First-principles data

| Compound | Symmetry | System | Theory | Mean distance to the nearest neighbour [Å] | Shortest distance from Te to its first shell of neighbours [Å] | Longest distance from Te to its first shell of neighbours [Å] |
|---|---|---|---|---|---|---|
| Cu2AgAsTe4 | I-42m | +1.6% (001) biaxial strain, out-of-plane dimension fixed | r2SCAN meta-GGA | 2.622 | 2.580 | 2.808 |